- CaSnZnCdO4 (#6): HSE density 5.048 g/cc, avg. NN distance rNN 2.068 angstrom, a-axis length 5.099 angstrom, length of lattice vector b 3.554 angstrom, length of lattice vector c 7.453 angstrom, lattice angle β of the conventional cell 102.6 deg
- La3Ag2NiGaSn2 (#38): r²SCAN density 7.663 g/cc, avg. NN distance rNN 2.900 angstrom, a-axis length 4.191 angstrom, length of lattice vector b 13.47 angstrom, length of lattice vector c 7.663 angstrom, mean bond length at the Sn site for 12-fold coordination 3.225 angstrom
- Pt7Zn2 (#162): r²SCAN density 18.58 g/cc, avg. NN distance rNN 2.697 angstrom, a-axis length 4.792 angstrom, length of lattice vector c 6.726 angstrom, mean bond length at the Zn site for 12-fold coordination 2.731 angstrom
- Sc4SbTe2S2 (#12): r²SCAN density 4.694 g/cc, avg. NN distance rNN 2.726 angstrom, a-axis length 13.18 angstrom, length of lattice vector b 3.878 angstrom, length of lattice vector c 9.710 angstrom, lattice angle β of the conventional cell 117.7 deg
- TaNbO5 (P4/nmm): r²SCAN density 5.936 g/cc, avg. NN distance rNN 1.842 angstrom, a-axis length 7.058 angstrom, length of lattice vector c 3.974 angstrom, mean bond length at the Nb site for 4-fold coordination 1.845 angstrom
- ScTaN2O (Ima2): GGA-PBEsol density 7.799 g/cc, avg. NN distance rNN 2.048 angstrom, a-axis length 7.707 angstrom, length of lattice vector b 5.360 angstrom, length of lattice vector c 5.564 angstrom, mean bond length at the Sc site for 5-fold coordination 2.184 angstrom
- Zr2Ta4Mo2SiGe3 (#5): r²SCAN density 10.98 g/cc, avg. NN distance rNN 2.637 angstrom, a-axis length 8.839 angstrom, length of lattice vector b 8.794 angstrom, length of lattice vector c 5.228 angstrom, lattice angle β of the conventional cell 90.05 deg
- La3NdTe4Cl4 (#107): GGA-PBEsol density 6.179 g/cc, avg. NN distance rNN 3.062 angstrom, a-axis length 6.309 angstrom, length of lattice vector c 16.38 angstrom, mean bond length at the Nd site for 9-fold coordination 3.152 angstrom, mean bond length at the La site for 9-fold coordination 3.155 angstrom